## a free-standing (110) film of 4 cation layers cut from non-polar orthorhombic (Pbcn) HfO2, indexed on a 4.9 × 5.7 × 5.2 Å cell, with 2 H2O taken up on each face per 39 Å² cell
r²SCAN+rVV10 results
remark: not checked against measurements; sensitive to the arrangement of H; the k-mesh can miss a band edge
electron affinity (from the bulk band edge, mean of both faces): 2.01 eV

## free-standing (111) slab of cubic (Fm-3m) ZrO2 with 5 cation layers, at +1.5% biaxial strain, bare, held to its symmetry
r²SCAN+rVV10 results
remark: not checked against measurements; keeps its phase only while its symmetry is held; the k-mesh can miss a band edge
electron affinity (from the bulk band edge, mean of both faces): 3.21 eV

## unsupported 6-cation-layer (101) slab cleaved from ferroelectric o-Hf0.5Zr0.5O2 (Pca21), P ∥ c, alternating Hf/Zr planes, unpassivated
r²SCAN+rVV10 results
remark: not checked against measurements; the k-mesh can miss a band edge
electron affinity (from the bulk band edge, polarization's positive face): 2.05 eV
electron affinity (from the bulk band edge, polarization's negative face): 2.96 eV